Computed values

the cleavage of the Si–Si bond in the Si cluster model SiH₂(OH)-Si(OH)₃ by aqueous HF₂⁻ (associative alternative to the lowest reaction path identified, at 1 M etchant with 3 more explicit waters) was studied in PBE0-D3(BJ)/SMD//B3LYP-D4 (remark: this method missed its lab check), where its Gibbs energy barrier at 25 °C (largest rise from the reactants or any minimum reached first) equals 89.8 kJ/mol.

HF-mediated Ge–Sn bond scission in the GeSn model cluster GeF₃-SnH₃ in water (associative alternative to the lowest reaction path identified, at 1 M etchant with 3 more explicit waters) was studied in ωB97M-V/C-PCM//B3LYP-D4 (remark: this method missed its lab check; rough, as a constrained structure stands in for a saddle), where its Gibbs energy barrier at 25 °C (largest rise from the reactants or any minimum reached first) equals 195.8 kJ/mol.